Task: estimate the r2SCAN+rVV10 with HSE06 band edges result for Pnma BaCu2S2 (001)/P-4m2 InGaAs2 (100) [zincblende (110)].
Answer: valence band discontinuity ΔEv (positive if higher in BaCu2S2) -0.27 eV and conduction band discontinuity ΔEc (positive if higher in BaCu2S2) 1.20 eV